crystal & symmetry & system & functional & remark & result \\
\hline
tantalum(III) nitride (TaN) & P$\bar{6}$m2 & free-standing 0.92 nm diameter [2-1-10] nanowire, wire stoichiometry Ta$_{9}$N$_{9}$, 18-atom 1D unit cell, axial current, 300 K, resolved by projection on spheres around the atoms & DFT-r2SCAN & magnetic here, unlike the bulk, perhaps spuriously; functionals differ widely on its moments & share of the ballistic conductance (on the undercoordinated atoms) 78.0 % \\
Mo$_{3}$Al & Pm$\bar{3}$n & free-standing 0.79 nm diameter [100] nanowire, wire stoichiometry Al$_{4}$Mo$_{12}$, 16-atom 1D unit cell, axial current, 300 K, resolved by projection on spheres around the atoms & DFT-r2SCAN & magnetic here, unlike the bulk, perhaps spuriously; another spin state competes & share of the ballistic conductance (on the undercoordinated atoms) 89.0 % \\
tantalum monophosphide (TaP) & I4$_{1}$md & free-standing 1.71 nm thick (001) film, asymmetric slab of 12 atomic layers, Ta-terminated top surface, T = 300 K, transport along the higher-conductance in-plane <100> direction, projected onto atomic spheres & DFT-r2SCAN & magnetic here, unlike the bulk, perhaps spuriously; functionals differ widely on its moments & share of the ballistic conductance (layer 1 from the top, Ta) 31.4 %; share of the ballistic conductance (layer 2 from the top, P) 1.3 %; share of the ballistic conductance (layer 3 from the top, Ta) 14.8 %; share of the ballistic conductance (layer 4 from the top, P) 0.9 %; share of the ballistic conductance (layer 5 from the top, Ta) 10.2 %; share of the ballistic conductance (layer 6 from the top, P) 1.0 % \\
scandium trialuminide (Al$_{3}$Sc) & Pm$\bar{3}$m & free-standing 1.89 nm thick (111) film, 8 atomic layers thick, top surface covered by an ordered nitrogen overlayer at 3.5 atoms nm⁻², T = 300 K, current ∥ [10$\bar{1}$], from atomic-sphere projections & DFT-r2SCAN & - & share of the ballistic conductance (layer 6 from the top, Al/Sc) 10.8 %; share of the ballistic conductance (layer 7 from the top, Al/Sc) 14.4 %; share of the ballistic conductance (layer 8 from the top, Al/Sc) 17.1 % \\
nickel monoaluminide (NiAl) & Pm$\bar{3}$m & free-standing 1.21 nm thick (110) film, 6 atomic layers thick, top surface covered by an ordered chlorine overlayer at 8.6 atoms nm⁻², T = 300 K, current ∥ [001], from atomic-sphere projections & DFT-r2SCAN & the adsorbed atoms are so close that they probably repel and overlap & share of the ballistic conductance (layer 6 from the top, Al/Ni) 20.5 % \\
RhAl & Pm-3m & free-standing 0.45 nm thick (100) film, 3 atomic layers, both faces Al-terminated, 300 K, current along [010], by projection on atomic spheres & DFT-r2SCAN & the relaxation wasn't fully converged; magnetic here, unlike the bulk, perhaps spuriously; functionals differ widely on its moments & share of the ballistic conductance (layer 1 from the top, Al) 16.9 %; share of the ballistic conductance (layer 2 from the top, Rh) 66.2 % \\
elemental tantalum (Ta) & Im$\bar{3}$m & free-standing 1.52 nm diameter [100] nanowire, 33 atoms per unit cell, T = 300 K, transport along the wire axis, projected onto atomic spheres & DFT-r2SCAN & a slightly lower magnetic state may exist & share of the ballistic conductance (on the undercoordinated atoms) 62.0 % \\
molybdenum monophosphide (MoP) & P$\bar{6}$m2 & free-standing 1.12 nm thick (10-10) film, asymmetric slab of 8 atomic layers, ordered F adlayer of 9.7 atoms/nm² on the P-terminated top surface, T = 300 K, transport along [0001], projected onto atomic spheres & DFT-r2SCAN & - & share of the ballistic conductance (on the adsorbed F) 0.9 %; share of the ballistic conductance (layer 1 from the top, P) 1.6 %; share of the ballistic conductance (layer 2 from the top, Mo) 32.4 %; share of the ballistic conductance (layer 3 from the top, P) 2.1 %; share of the ballistic conductance (layer 4 from the top, Mo) 19.4 %; share of the ballistic conductance (layer 5 from the top, P) 1.1 % \\
aluminium (Al) & Fm$\bar{3}$m & free-standing 1.79 nm thick (100) film, 9 atomic layers thick, [011] transport at 300 K, states projected onto atom-centered spheres & DFT-r2SCAN & - & share of the ballistic conductance (layer 1 from the top) 12.5 %; share of the ballistic conductance (layer 2 from the top) 10.4 %; share of the ballistic conductance (layer 3 from the top) 11.0 %; share of the ballistic conductance (layer 4 from the top) 10.8 %; share of the ballistic conductance (layer 5 from the top) 10.8 % \\
titanium disilicide (TiSi$_{2}$) & Fddd & free-standing 0.95 nm diameter [010] nanowire, a < b < c setting, 42 atoms per repeat unit (Ti$_{14}$Si$_{28}$), T = 300 K, transport along the wire axis, projected onto atomic spheres & DFT-r2SCAN & partly reconstructed from the ideal cut & share of the ballistic conductance (on the undercoordinated atoms) 81.0 % \\
cobalt monosilicide (CoSi) & P2$_{1}$3 & free-standing 0.66 nm thick (100) film, 12 atomic planes, top and bottom Co/Si-terminated and truncated 0.87 Å above the next Co/Si plane, ordered N adatoms on the top face at a coverage of 5.2 nm⁻², 300 K, in-plane transport along the better-conducting <100> axis, site-projected within atomic spheres & DFT-r2SCAN & magnetic here, unlike the bulk, perhaps spuriously; functionals differ widely on its moments & share of the ballistic conductance (layer 12 from the top, Co) 15.5 % \\
metallic rhodium (Rh) & Fm$\bar{3}$m & free-standing 0.66 nm thick (111) film, 3 atomic layers thick, [10$\bar{1}$] transport at 300 K, states projected onto atom-centered spheres & DFT-r2SCAN & - & share of the ballistic conductance (layer 1 from the top) 32.8 %; share of the ballistic conductance (layer 2 from the top) 34.3 % \\
niobium monophosphide (NbP) & I4$_{1}$md & free-standing 1.21 nm diameter [100] nanowire, wire stoichiometry Nb$_{12}$P$_{12}$, 24-atom 1D unit cell, axial current, 300 K, resolved by projection on spheres around the atoms & DFT-r2SCAN & magnetic here, unlike the bulk, perhaps spuriously & share of the ballistic conductance (on the undercoordinated atoms) 68.0 % \\
iridium monosilicide (IrSi) & Pnma & free-standing 0.74 nm diameter [010] nanowire, wire stoichiometry Ir$_{5}$Si$_{5}$, 10-atom 1D unit cell, axial current, 300 K, resolved by projection on spheres around the atoms & DFT-r2SCAN & magnetic here, unlike the bulk, perhaps spuriously; functionals differ widely on its moments; its moments gain little, and may vanish with more k-points & share of the ballistic conductance (on the undercoordinated atoms) 83.0 % \\
cobalt disilicide (CoSi$_{2}$) & Fm$\bar{3}$m & free-standing 1.63 nm diameter [110] nanowire, wire stoichiometry Co$_{21}$Si$_{42}$, 63-atom 1D unit cell, axial current, 300 K, resolved by projection on spheres around the atoms & DFT-r2SCAN & the k-mesh may miscount a channel & share of the ballistic conductance (on the undercoordinated atoms) 64.0 % \\
platinum (Pt) & Fm$\bar{3}$m & free-standing 1.95 nm diameter [110] nanowire, 55 atoms per unit cell, T = 300 K, transport along the wire axis, projected onto atomic spheres & DFT-PBEsol & the k-mesh may miscount a channel & share of the ballistic conductance (on the undercoordinated atoms) 37.0 % \\
NiSi2 & Fm-3m & free-standing 0.62 nm thick (111) film, 6 atomic layers, both faces Si-terminated and cut 0.78 Å above the next Ni layer, with 8 Cl atoms/nm² adsorbed in an ordered layer on the top face, 300 K, current along [10-1], by projection on atomic spheres & DFT-r2SCAN & - & share of the ballistic conductance (layer 6 from the top, Si) 9.9 % \\
molybdenum (Mo) & Im$\bar{3}$m & free-standing 1.78 nm thick (110) film, 8 atomic layers thick, top surface covered by an ordered fluorine overlayer at 7.1 atoms nm⁻², T = 300 K, current ∥ [1$\bar{1}$$\bar{1}$], from atomic-sphere projections & DFT-r2SCAN & - & share of the ballistic conductance (layer 6 from the top) 11.4 %; share of the ballistic conductance (layer 7 from the top) 10.6 %; share of the ballistic conductance (layer 8 from the top) 20.7 % \\
Ru & P63/mmc & free-standing 0.41 nm thick (11-20) film, 3 atomic layers, 300 K, current along [0001], by projection on atomic spheres & DFT-r2SCAN & magnetic here, unlike the bulk, perhaps spuriously; functionals differ widely on its moments; very sensitive to the Fermi level & share of the ballistic conductance (layer 1 from the top) 26.5 %; share of the ballistic conductance (layer 2 from the top) 46.9 % \\
nickel monosilicide (NiSi) & Pnma & free-standing 1.17 nm thick (010) film, 7 atomic layers thick, top surface covered by an ordered nitrogen overlayer at 3.5 atoms nm⁻², T = 300 K, current ∥ [100], from atomic-sphere projections & DFT-r2SCAN & - & share of the ballistic conductance (layer 6 from the top, Ni/Si) 15.1 %; share of the ballistic conductance (layer 7 from the top, Ni/Si) 19.9 % \\
trimolybdenum silicide (Mo$_{3}$Si) & Pm$\bar{3}$n & free-standing 0.67 nm thick (100) film, 5 atomic layers, both faces Mo/Si-terminated, 300 K, current along the more conductive in-plane <100> axis, by projection on atomic spheres & DFT-r2SCAN & - & share of the ballistic conductance (layer 1 from the top, Mo/Si) 29.2 %; share of the ballistic conductance (layer 2 from the top, Mo) 11.2 %; share of the ballistic conductance (layer 3 from the top, Mo/Si) 19.2 % \\
gold (Au) & Fm$\bar{3}$m & free-standing 0.77 nm diameter [111] nanowire, 19 atoms per unit cell, T = 300 K, transport along the wire axis, projected onto atomic spheres & DFT-r2SCAN & partly reconstructed from the ideal cut & share of the ballistic conductance (on the undercoordinated atoms) 90.0 % \\
RuAl & Pm-3m & free-standing 2.95 nm thick (110) film, 14 atomic layers, with 7.9 H atoms/nm² adsorbed in an ordered layer on the top face, 300 K, current along [001], by projection on atomic spheres & DFT-r2SCAN & a slightly lower magnetic state may exist & share of the ballistic conductance (layer 6 from the top, Al/Ru) 7.6 %; share of the ballistic conductance (layer 7 from the top, Al/Ru) 7.3 %; share of the ballistic conductance (layer 8 from the top, Al/Ru) 7.0 %; share of the ballistic conductance (layer 9 from the top, Al/Ru) 7.6 %; share of the ballistic conductance (layer 10 from the top, Al/Ru) 7.4 %; share of the ballistic conductance (layer 11 from the top, Al/Ru) 7.3 % \\
PtAl & P213 & free-standing 1.69 nm thick (111) film, 24 atomic layers, unlike faces with the top one Pt-terminated and cut 0.87 Å above the next Al layer, 300 K, current along [10-1], by projection on atomic spheres & DFT-r2SCAN & - & share of the ballistic conductance (layer 7 from the top, Pt) 11.6 %; share of the ballistic conductance (layer 8 from the top, Al) 0.4 %; share of the ballistic conductance (layer 9 from the top, Pt) 3.5 %; share of the ballistic conductance (layer 10 from the top, Al) 1.2 %; share of the ballistic conductance (layer 11 from the top, Pt) 7.9 %; share of the ballistic conductance (layer 12 from the top, Al) 0.3 % \\